Calculated properties

tetragonal MgPb(110) in #123, 7.8 Å thick film
functional: PBE
mean distance to the nearest neighbour: 3.219 Å
distance between the film's outermost nuclei: 5.200 Å
shortest distance between two atoms: 3.197 Å

triclinic CsRbSb4S8 in #1
functional: PBE
density: 3.691 g/cm³
mean distance to the nearest neighbour: 2.547 Å
lattice constant a: 6.713 Å
lattice constant b: 6.961 Å
lattice constant c: 9.656 Å
mean distance from Cs to its 9 nearest neighbours: 3.671 Å

rhombohedral RhPd in #166
functional: PBEsol
lattice constant a: 2.709 Å
lattice constant c: 26.45 Å
density: 12.41 g/cm³
mean distance to the nearest neighbour: 2.665 Å
shortest distance between two atoms: 2.621 Å

trigonal Ta2NbC3 in #164
functional: PBEsol
lattice constant a: 3.142 Å
lattice constant c: 7.705 Å

rhombohedral Zn2AlCr3S8 in #166
functional: PBE
net magnetic moment: 0.64 μB per atom

tetragonal Pd4Se(001) in #114, 5.6 Å thick film
functional: r2SCAN
density of states within about 0.2 eV of the Fermi level: 0.778 states/eV per atom

tetragonal La2BiO2 in #139, neutral V_Bi, periodic cell with 25 atoms
functional: r2SCAN
mean outward shift of the defect site's first shell of neighbours: -0.036 Å
largest shift of a host atom: 0.155 Å

TaVN2 in Imm2
functional: PBEsol
remark: doubtful
density of states within about 0.2 eV of the Fermi level: 0.096 states/eV per atom

tetragonal Sn4SiC4Ge in #82
functional: PBE
formation energy: 0.61 eV per atom

orthorhombic Ba2SrTi3O9 in #38, neutral V_O (site 1 of 6), relative to the pure elements, supercell of 30 atoms
functional: PBEsol
formation energy: 5.28 eV

orthorhombic HfTi3N4 in #47, P_N (site 2 of 3), with 25% phosphorus
functional: PBE
density of states within about 0.4 eV of the Fermi level: 0.491 states/eV per atom

orthorhombic Ta2NbWAl12 in #47, neutral V_Al (site 6 of 6), periodic cell with 32 atoms
functional: PBEsol
density of states within about 0.4 eV of the Fermi level: 0.254 states/eV per atom